Computed values

Formula; Symmetry; System; Theory; Remark; Result
Ti₂CGe MAX phase; -; uniaxial strain ε = +1.5% along [0001]; MACE-MPA-0 (machine-learned potential); -; "strain-induced change in total energy 1.614 meV/atom; longitudinal stress in uniaxial tension (+) or compression (−) 2.711 GPa"
rhombohedral TiSiC₂; R3m, #160; (0001) biaxial strain, ε = +1.5%; MACE-MPA-0 (machine-learned potential); -; "strain-induced change in total energy 5.994 meV/atom; mean biaxial stress (tension positive) 5.245 GPa"
white tin (Sn); -; (001) biaxial strain, ε = +1.6%; WC; doubtful; strain-induced change in total energy 3.956 meV/atom
antiperovskite Sr₃NSb; Pm-3m, #221; (111) biaxial strain, ε = +0.8%; DFT-LDA; -; "strain-induced change in total energy 1.277 meV/atom; mean biaxial stress (tension positive) 0.962 GPa"